First-principles data

| Crystal | Functional | Remark | Atomic adsorption energy at the ascending step edge, relative to the free atom (negative if bound) [eV] |
|---|---|---|---|
| single Ti atom adsorbed at a close-packed step of W(110) | RPBE | the same calculation in r2SCAN+rVV10 missed its lab check on metal adatoms | -5.600 |